Simulation summary

Formula  Symmetry  Method  Bulk modulus [GPa]
TaRhRu2  P4/mmm  PBEsol  302